crystal; space group; system; functional; remark; result
L12 AgPt₃; -; -; vdW-DF3-opt2; doubtful; mean density of states in a window of roughly ±0.2 eV centred on E_F 0.936 states/eV per atom
SnPb₅S₃Te₃; No. 156; -1.2% uniaxial strain along [0001]; DFT (r2SCAN); -; cell volume per atom 30.0 Å³/atom
SnInS; No. 166; -; r²SCAN+rVV10; doubtful: it includes the strain energy of another functional's geometry; heat of formation -0.38 eV atom⁻¹
Pb₅In₇; No. 25; +2.25% biaxial strain in the (001) plane; DFT (r2SCAN); -; "longest In–X distance (X = first-shell neighbor) 3.719 Å; out-of-plane strain normal to (001) -3.453 %"
Ni₃Nb; No. 59; -; r²SCAN+rVV10; -; mean density of states in a window of roughly ±0.2 eV centred on E_F 0.617 states/eV per atom
Al₅Pt₂Ta; No. 139; on the lattice of TaNi2Al5; hybrid DFT (HSE06); -; calculated E_g 0.00 eV
TiZrHfSe₆; No. 149; -; r²SCAN+rVV10; -; heat of formation -1.47 eV atom⁻¹
Al₂PtEu; No. 160; -; DFT (PBEsol); -; compression modulus 72 GPa